Task: estimate the r²SCAN+rVV10 result for atomic S adsorbed on H-covered Ru(0001) (1 ML H in fcc sites) (coverage 0.99 per nm²) (remark: not checked against measurements).
Answer: E_slab+ads − E_slab − E_ads,free -4.34 eV